We ran r2SCAN on the Σ5 (210)[001] symmetric tilt grain boundary in bcc W and found that its shortest W-W distance is 2.52 Å. When W at the Σ3 (112)[11̄0] symmetric tilt grain boundary (coherent twin) in bcc Mo (on Mo sites, solute coverage 8.22 atoms/nm²) is calculated with r2SCAN (remark: the solute's site lies off the boundary plane), the shortest W-W distance is 2.73 Å, the shortest W-Mo distance is 2.77 Å, the Bader charge of the W solute is -0.15 e and the expansion normal to the boundary, relative to the clean one is 0.01 Å.